| formula | space group | system | method | volume [Å³ per atom] |
|---|---|---|---|---|
| Mg2Al2S2Se3 | P-3m1 | -4.5% uniaxial deformation along [1-100] | rVV10 | 22.2 |